We ran r²SCAN+rVV10 on tetragonal Ba₂Se₃ in I4₁md and found that its bulk elastic modulus is 35 GPa.
When orthorhombic CuTcO₄ in Cmcm (temperature: 600, bands: hse06, carriers: holes, doping: 19) is calculated with strained cells' stresses (r²SCAN+U), the longitudinal modulus M passed to AMSET is 61 GPa.
When monoclinic YAsO₃ in P2₁/m is calculated with r²SCAN+rVV10, the theoretical band gap Eg is 3.02 eV.
We ran DFT (r2SCAN) on a (102̄)-oriented surface of monoclinic Pr₂FeAlN₄ in P2₁/m and found that its surface energy per unit area is 1.44 J/m².
When WRe in P42/mmc is calculated with DFT (r2SCAN), the cell volume per atom is 15.4 Å³ per atom.
When ZnBe2S3 in Imm2 (temperature: 300) is calculated with DFT (r2SCAN), the c-axis phonon thermal conductivity κph at T = 300 K (Boltzmann transport equation, r²SCAN meta-GGA) is 26.48 W/(m·K).
When monoclinic FePdS in P2₁/m is calculated with DFT (r2SCAN), the total magnetic moment per atom is 0.00 Bohr magnetons per atom.
When orthorhombic CdSbAs in Pna2₁ is calculated with DFT (r2SCAN), the total magnetic moment per atom is 0.00 Bohr magnetons per atom.
We ran r²SCAN+U on monoclinic Cu₂Ta₄O₁₁ in C2/c (temperature: 300) and found that its maximum directional κL at 300 K from the r2SCAN+U phonon Boltzmann transport equation is 2.88 W/(m·K), its average lattice thermal conductivity of the isotopically pure crystal at 300 K (BTE, r2SCAN+U) is 2.18 W/(m·K), its relative weight of four-phonon processes in the scattering of heat-conducting phonons at 300 K (r2SCAN+U Boltzmann transport) is 17.0 %, its thermal-conductivity-weighted median phonon mean free path Λ50 at 300 K (Boltzmann transport, r2SCAN with Hubbard U) is 4.5 nm, its κL along a at 300 K (BTE, r2SCAN+U) is 1.96 W/(m·K) and its b-axis lattice thermal conductivity κl at T = 300 K from Boltzmann transport theory at the r²SCAN+U level is 1.73 W/(m·K).
We ran HSE06+D3 on CsO2 in Immm and found that its theoretical minimum vertical gap between the valence and conduction bands is 2.48 eV and its density is 3.96 g/cm^3. In the lab, CsO2 (I4/mmm) shows a density of 3.8 g/cm³ (298 K).
When monoclinic Ag₃BiNiO₆ in C2 is calculated with r²SCAN+U, the theoretical minimum vertical gap between the valence and conduction bands is 0.97 eV.
When a (110)-oriented surface of tetragonal ZrSn₂O₆ in P4₂/mnm is calculated with DFT (r2SCAN), the surface energy per unit area is 1.31 J/m².
When trigonal CuBe₂AlO₄ in P3̄m1 (temperature: 300, mass of: Cu, mass: 107.9) is calculated with Boltzmann equation in PET-MAD, on a structure that the potential relaxed and DFT didn't, with Cu's mass set to 107.9, the relative coherence contribution to the lattice thermal conductivity at 300 K (BTE, machine-learned potential, mass of one element modified) is 0.00 %, the MLP-BTE ratio of four-phonon to total scattering for heat-conducting modes at T = 300 K, with the mass of one atomic species altered is 5.0 %, the mean free path Λ50 at which the normalized cumulative κ_lat reaches 0.5 (BTE with an ML potential, one element's mass modified, T = 300 K) is 52.4 nm, the κ_lat(300 K) along the a axis from the BTE with MLIP force constants and mass substitution on one element is 95.46 W/(m·K), the BTE-calculated LTC along the b axis at 300 K using a machine-learned force field with one element assigned a different mass is 95.46 W/(m·K) and the MLIP-based κph parallel to c at 300 K from the Peierls–Boltzmann equation, with one element assigned a different atomic mass is 37.84 W/(m·K).
We ran hybrid DFT (HSE06) on LiScSn3O8 in P63mc and found that its E_form is -2.09 eV/atom.
We ran DFT (r2SCAN) on tetragonal TiMo₂Ga in P4₂/mmc (remark: the magnetic order is undecided) and found that its maximum local moment m_max is 0.23 μB, its net magnetization is 0.00 T, its absolute value of the spin polarization at EF is 0.00 % and its energy gain of the FM state over the most stable alternative spin configuration is -3.2 meV per magnetic atom.
We ran DFT (PBEsol) on triclinic MgNb₆O₁₆ in P1 and found that its density is 5.17 g/cm^3 and its decomposition energy (negative if stable) is 41 meV atom⁻¹.